DFT results

With ωB97M-V//r2SCAN+rVV10, we obtain for the reaction Al* + 3 F* + 3 H2O(g) → Al vacancy + Al(OH)3(g) + 3 HF(g) at a top Al atom (originally bonded to 6 F) on six-coordinate site of α-AlF3(01-12) (surface unit cell of 1.92 nm²) (remark: r2SCAN+rVV10 missed its lab check on which materials etch) an overall reaction energy per atom removed of 6.92 eV.
Calculations on a near-interface V_C at SiO2/4H-SiC(1-100) (3.7 Å into the 4H-SiC from interface 1, at a site bonded to 4 Si, Fermi level at the VBM of 4H-SiC, against graphite) with r2SCAN (remark: one site in one model; not checked against measurements) yield a formation energy (q = +2) of 2.53 eV, a formation energy (q = +1) of 3.43 eV, a formation energy (q = 0) of 4.74 eV, a formation energy (q = -1) of 6.99 eV and a formation energy (q = -2) of 9.43 eV.